With r²SCAN, we obtain for an H atom (neighbours In at 1.87 Å (which has 5 O), In at 2.04 Å (4 O); nearest O at 2.60 and 2.70 Å; H at 2.28 Å) at an O vacancy holding two H (charge 0; as two H on metals; the missing O was bonded to 4 In; nearest metals In at 2.1 Å, In at 2.2 Å, In at 2.3 Å, In at 2.4 Å and Ga at 3.2 Å) in amorphous oxide with a metal composition of In:Ga:Zn = 4:1:1 (remark: such values missed their lab check, which had only other elements; a learned potential made the glass) a C_Q(²H) of 0.057 MHz and an EFG tensor asymmetry of 0.07.
With r2SCAN+rVV10//rev-vdW-DF2, we obtain for Ni(CH2CHCH2)2(ads) → Ni(CH2CHCH2)(CH2CCH2)(ads) + H(ads) on Ni-terminated δ-Ni2Si(100) (axes b < a < c) (remark: this method puts whole depositions too far uphill) a reaction energy with each species adsorbed separately of 0.41 eV.
Calculations on N on O's site next to interstitial Cu in α-Al2O3 (R-3c) (charge +3, spin 3/2, about C1 symmetry, nucleus: Cu with 5 O at 1.91 to 1.98 Å, 1 N at 1.93 Å and 1 Al at 2.28 Å, part of the defect, 1.93 Å from the atom with the most spin) with PBEsol on HSE06 geometries (remark: transition-metal guests' couplings missed their lab check; much of the isotropic part may be the PAW potential's error; the orbital term is left out, and may be large) yield an isotropic hyperfine coupling constant a_iso for ⁶³Cu of -108 MHz.
With HSE06, we obtain for an O vacancy with added OH near the interface of nitrided SiO2 on the polar faces of 4H-SiC (0.9 Å into the amorphous SiO2 from interface 1, the Si face, (0001), of 4H-SiC against nitrided SiO2) (remark: one site in one model) a total spin moment in charge state +1 of 0.00 μ_B.
Calculations on a free-standing (011) film of 8 cation layers cut from polar orthorhombic (Pca21) ZrO2 (polar axis c, at -1.5% biaxial strain, bare) with PBEsol on r2SCAN+rVV10 geometries (remark: not checked against measurements; includes the effect of the field from its faces' net charge; it may have no barrier to the lower form; only metastable) yield a slab excess energy over the equally strained bulk, divided by the combined area of both faces of 1.742 J m-2 and an energy relative to the unstrained bulk monoclinic (P21/c) phase of 561.9 meV per cation.
Calculations on a vacancy–Si defect pair (V_In–Si_Ga) in Ga1 In1 O4 Zn1 (P2/m) (with an ordered cation distribution, In sublattice site surrounded by 6 O at 2.19 Å on average, net spin moment 2 μB when the charge is 0 and 1 μB when it is -1) with HISS (remark: one charge is never the lowest (negative U); the same atoms are lower as another defect; such barriers missed their lab check, and real ones can be far lower) yield an Eb (Marcus), electron capture, q = 0 of 0.24 eV and a Marcus barrier for hole capture in charge state -1 of 0.02 eV.
Calculations on monoclinic (P21/c) HfO2 with N on 3.12% of the anion sites and F on 3.12% of the anion sites (fully relaxed Hf32O60N2F2 supercell) with r²SCAN (remark: not checked against measurements) yield an energy relative to the polar o-phase (Pca2_1) of -68.6 meV per formula unit.
Calculations on interstitial Ti in fluorite CaF2 (in the energetically most favorable arrangement on its migration route) with HSE06 (remark: the supercell may bias an open shell's anisotropy; not checked against measurements) yield a principal value of the isotropic elastic dipole tensor, P, for q = +2 and EF = E_VBM (positive = expansive) of 8.9 eV.
Calculations on S trapped at a vacancy of Ta in N1 Ta1 (P-6m2) (S at a site neighboring 2 N) with r²SCAN yield a S Bader charge of -0.16 e and a V_Bader(S) of 14.1 Å^3.
Calculations on the gas-phase protolysis SiH3N(CH3)2 + CH3C(O)OH → SiH2(N(CH3)2)(OC(CH3)(O)) + H2 with CCSD(T)//ωB97X-D3(BJ) yield a H(products) − H(reactants) at 298 K of -102.7 kJ mol⁻¹.
Calculations on the reaction Al(C2H5)(Cp)* → Al(Cp)* + C2H5* on Al/Ir-terminated IrAl(110) with harmonic transition-state theory on r2SCAN+rVV10//rev-vdW-DF2 (remark: the same calculation in rev-vdW-DF2 missed its lab check on barriers; an adsorbate's ring lies on the surface, and has nearly left its metal; the barrier may be far too high, as the top wasn't joined to the reactant; no saddle, as the path falls straight to the products) yield a log10 kf(200 °C) in s⁻¹ of -2.4, a log10 kf(300 °C) in s⁻¹ of 0.4 and a log10 kf(400 °C) in s⁻¹ of 2.5.
With r2SCAN+rVV10, we obtain for PH3 adsorbed on a clean 4H-SiC (11-20) slab (adsorbed without dissociation, 0.93/nm²) (remark: at best metastable, as a reacted form is lower in r2SCAN+rVV10) an adsorbate net charge from Bader analysis of 0.03 e and a vacuum energy level shift on adsorption of -0.91 eV.
With r²SCAN, we obtain for a H–S defect pair (H_i–S_C) in diamond (C) (μ_tot(q = +1) = 0 μB, μ_tot(q = 0) = 1 μB) (remark: such values missed their lab check) a structural relaxation energy of the q = +1 state from the atomic positions of the q = 0 state of 0.47 eV, a dimensionless Huang–Rhys coupling constant S for the defect relaxing in charge state +1 from its charge 0 geometry of 6.8, an effective vibrational energy ħΩ of the charge +1 state along the +1/0 configuration coordinate of 69 meV, a structural relaxation energy of the q = 0 state from the atomic positions of the q = +1 state of 0.33 eV, a dimensionless Huang–Rhys coupling constant S for the defect relaxing in charge state 0 from its charge +1 geometry of 5.4 and an effective vibrational energy ħΩ of the charge 0 state along the +1/0 configuration coordinate of 61 meV.
With PBEsol ΔSCF on r2SCAN+rVV10 geometries, we obtain for a Cl atom (bonded to 3 La of the surface) of reacted Si2Cl6 (split into Cl4Si2 (on La and O) and 2 × Cl (on La)) on bare hexagonal La2O3(0001) surface (surface coverage 0.83 nm⁻²) (remark: not checked against measurements; other products may be lower; a little less sure, as it converged slowly) a Cl 2p3/2 core-level shift (CLS) from the line of Cl bound to Si in gas-phase Si2Cl6 of -3.95 eV.
With r²SCAN, we obtain for an O atom (bonded to 2 In and 1 Zn; 3.34 Å from the defect) at two interstitial H from a split H2 (charge 0; as one H on metal and a hydroxyl; the metals nearest to either H are Zn at 1.7 Å, Zn at 1.7 Å, Zn at 2.3 Å, Zn at 2.4 Å and Zn at 2.6 Å) in amorphous In-Zn oxide (In:Zn = 1:5) (remark: such values missed their lab check; a learned potential made the glass; the sign means little, as η is near 1) a ¹⁷O quadrupole coupling constant (C_Q) of -3.67 MHz and an EFG tensor asymmetry of 0.99.
Calculations on the recoil ejection of HfF from the surface of fluorinated monoclinic HfO2(-111), with 18.3 F per nm², then modified (O replaced by 2 F: 2.3 per nm²) (kick along the outward normal to the group HfF as a whole, which has 4 Hf-F and 1 Hf-O bonds to the surface and whose Hf lies 2.01 Å below the highest atom, 1.31 nm² cell at 0 K, one trajectory after a recoil of 11.92 eV, the departing fragment being the kicked atoms with any ligands that hung on them, less any that have broken away) with r2SCAN molecular dynamics yield a normal kinetic energy of the departing fragment at 15.87 fs of 9.78 eV, a normal kinetic energy of the departing fragment at 35.54 fs of 5.75 eV, a normal kinetic energy of the departing fragment at 59.54 fs of 2.74 eV, a normal kinetic energy of the departing fragment at 92.54 fs of 1.73 eV, a normal kinetic energy of the departing fragment at 131.54 fs of 1.74 eV and a normal kinetic energy of the departing fragment at 170.54 fs of 1.56 eV.
Calculations on an ordered monolayer of the carboxylic acid C12H24O3 (R-COOH → RCOO* + ½ H2, R = 11-hydroxyundecyl) on clean Rh(111) (areal density 4.02 nm⁻², 1-molecule supercell) with r2SCAN+rVV10 on rev-vdW-DF2 geometries (remark: not checked against measurements) yield a ΔE_rxn per molecule (vs uncoated surface + gas, negative if favourable) of -2.01 eV and a surface work function prior to functionalisation of 5.24 eV.
Calculations on the reaction NiCp(NO)* → Ni(NO)* + (Cp)* on Ni/Si-terminated NiSi(111) precovered with 5.2 CH3 per nm² (1.16 nm² surface supercell) with harmonic transition-state theory on optB88-vdW//rev-vdW-DF2 (remark: the same calculation in rev-vdW-DF2 missed its lab check on clean surfaces' barriers; the layer rearranges into a higher form than its reference, and a lower one may exist; an adsorbed state may be short-lived; a lower path may have been missed; may be too fast, as any rise to the separated fragments isn't counted) yield a log10 kf(200 °C) in s⁻¹ of -4.1, a log10 kf(300 °C) in s⁻¹ of -0.9 and a log10 kf(400 °C) in s⁻¹ of 1.4.
Calculations on an Y-on-Ga substitution in Al1 Ga3 P4 (P-43m) (chemically ordered alloy) with r²SCAN yield a Q_Bader(Y), q = 0 of 1.85 e.
With LDA, we obtain for (Y,Mo)-codoped HfO2 in the non-polar Pbcn phase, with Y on 6.25% and Mo on 3.12% of cation sites (fully relaxed, single Hf29Y2MoO64 SQS) (remark: not checked against measurements) a shortest lattice parameter of the pseudocubic cell of 4.907 angstrom, a middle pseudocubic lattice parameter of 5.150 angstrom and a length of the longest pseudocubic cell edge of 5.640 angstrom.
With r²SCAN, we obtain for an interstitial Cs atom in porous organosilicate glass (SiCOH) with two methyls per three Si atoms (charge: +1, configurational average over supercells) (remark: the glass is a bond-switching model) a Cs Bader charge, initial configuration of migration of 0.94 e, a total spin magnetic moment at the initial NEB endpoint of 0.0 μ_B, a NN distance of Cs (initial state, IS, of the migration path) of 3.11 angstrom and a strain energy of the glass in the initial state of migration of 0.25 eV.
With PBEsol on HSE06 geometries, we obtain for a F–As defect pair (F_N–As_N) in hexagonal GaN (charge +1, spin 1/2, about C1 symmetry, nucleus: As with 4 Ga at 2.27 to 2.31 Å, part of the defect, 2.28 Å from the atom with the most spin) (remark: this charge is never the stable one; the isotropic part lacks core polarization; in a test radical the isotropic part was over 25% off the all-electron value) an A_iso(⁷⁵As) of 27.4 MHz and a ⁷⁵As anisotropic hyperfine constant b (A∥ = a + 2b) of 11.6 MHz.
Calculations on the etch step (*Si)SiF3 + Br(g) → *Si• + SiBrF3(g) (Br• breaking the last Si-Si back bond; once the site has reacted with 2 F2) on (111) surface of silicon with one F atop every top-layer Si atom (surface unit cell of 1.15 nm²) with transition-state theory on HSE06-D3(BJ)//r2SCAN+rVV10 with a CCSD(T) cluster correction (remark: this method missed its lab check on barriers; an adsorbed atom starts beneath the surface; its electronic state is in doubt; semilocal DFT tends to lower or remove radicals' barriers) yield a common logarithm of the elementary-step rate constant in s⁻¹ at 25 °C, referenced to the adsorbed state of 2.5.
Calculations on a vacancy–Ga defect pair (V_As–Ga_As) in zinc-blende GaAs (total spin moment of 1 μB in the 0 charge state and 0 μB in the -1 charge state, with a metastable structure in the -1 charge state) with HISS (remark: from an extrapolated curve; such barriers missed their lab check, and real ones can be far lower) yield a classical hole capture barrier at charge -1 from the configuration coordinate diagram of 0.22 eV.
With transition-state theory on PBEsol, we obtain for a single Pt adatom at an A step (with a square microfacet) of Ru(0001) (remark: the same calculation in r2SCAN+rVV10 missed its lab check on barriers) a rate constant k(25 °C) per path for terrace hops of 7.6e+06 s⁻¹, a rate constant k(100 °C) per path for terrace hops of 9.4e+07 s⁻¹, a rate constant k(250 °C) per path for terrace hops of 1.6e+09 s⁻¹ and a rate constant k(400 °C) per path for terrace hops of 8e+09 s⁻¹.
Calculations on a Ga atom (bonded to 5 O; to 4 O without the defect; 2.34 Å from the defect) at interstitial H (charge +1; as a hydroxyl; nearest metals Ga at 2.3 Å, Ga at 2.4 Å, Ga at 2.7 Å, Ga at 3.0 Å and Ga at 3.0 Å) in amorphous oxide with a metal composition of In:Ga:Zn = 1:4:1 with r²SCAN (remark: not checked against measurements; a learned potential made the glass; without the cell's charged background, about 0.2 eV higher per unit of positive charge; with the core hole its sign may differ) yield an initial-state Ga 1s core-level binding energy shift relative to the Ga average in the defect-free film of 0.26 eV and a Ga 1s binding energy shift in the initial-state approximation, relative to the same atom without the defect of 0.19 eV.
With rev-vdW-DF2, we obtain for CH3 adsorbed on Al-terminated γ-TiAl(110) precovered with 3.7 CH3CH(CH3)O per nm² (1.37 nm² cell) (remark: the search may have missed a lower arrangement of the layer) a shortest adsorbate-to-substrate C–Al bond distance of 2.03 angstrom and a C–H bond distance in the adsorbate of 1.10 angstrom.
Calculations on gaseous Cr(CO)5(PF3) (name: pentacarbonyl(trifluorophosphine)chromium) with G0W0@ωB97X-D3(BJ)//ωB97X-D3(BJ) (remark: not checked against measurements) yield a BE of occupied level 19 (levels counted from the highest, degeneracies grouped) of 39.9 eV.
With HISS, we obtain for V_O near the interface of m-ZrO2 (001) over amorphous SiO2 (interface 2, depth 3.5 Å into a-SiO2, 2 silicon neighbors) (remark: one site in one model; a nearby site is lower; a lower state of another sort isn't counted; includes a wider rearrangement of the stack; the same calculation in HSE06 missed its lab check) an effective correlation energy U (negative for negative-U behavior), charge state +1 of -1.98 eV.
With RPBE//r2SCAN+rVV10, we obtain for the reaction OH(surface) + 1/2 F2(g) → F(surface) + 1/2 O2(g) + 1/2 H2(g) on α-quartz SiO2(10-10) with 7.6 vicinal silanols per nm², after replacing 2.3 OH per nm² by F (surface unit cell of 1.31 nm²) (remark: not checked against measurements) an average reaction energy from zero to this coverage of -0.59 eV.
With r²SCAN, we obtain for an O atom (bonded to 3 In and 1 Ga; 2.75 Å from the defect) at interstitial H (charge -1; as H on metal; nearest metals Ga at 1.8 Å, In at 1.9 Å, Ga at 2.5 Å, Ga at 2.9 Å and Ga at 3.1 Å) in amorphous indium gallium oxide with an atomic In:Ga ratio of 2:1 (remark: such values missed their lab check; a learned potential made the glass; usually not the lowest form at this charge) a ¹⁷O quadrupole coupling constant (C_Q) of 1.85 MHz and an EFG tensor asymmetry of 0.83.
With r²SCAN, we obtain for a K-on-Al substitution in Al2 Au1 (Fm-3m) (remark: not checked against measurements; may not be converged with the cell's size) a K impurity formation energy, referenced to bulk K and bulk Al of 3.32 eV.